Q: What does r²SCAN on r²SCAN+rVV10 geometries give for a free-standing (101) slab of tetragonal (P42/nmc) Hf0.5Zr0.5O2 with 6 cation layers (indexed on a 3.6 × 3.6 × 5.2 Å cell, Hf and Zr in alternate planes, bare, doped with 1 Ta for Hf and 1 N for O per 45 Å² cell, dopants in the outermost cation layer) (remark: the same calculation in r2SCAN+rVV10 missed its lab check; the doped film is only metastable; the doped film is only metastable with the dopants in the middle)?
A: The segregation energy from the film's middle (negative if favorable) is -0.433 eV per Ta.

Task: estimate the one-shot HSE06 on r²SCAN+rVV10 orbitals and geometries result for a free-standing (101) slab of tetragonal (P42/nmc) ZrO2 with 6 cation layers (surface co-doped with 1 Ta for Zr and 1 N for O per 45 Å² cell (outermost cation layer), clean, cell for indices 3.6 × 3.6 × 5.2 Å) (remark: the same calculation in r2SCAN+rVV10 missed its lab check).
Answer: segregation energy from the film's middle (negative if favorable) -0.303 eV per Ta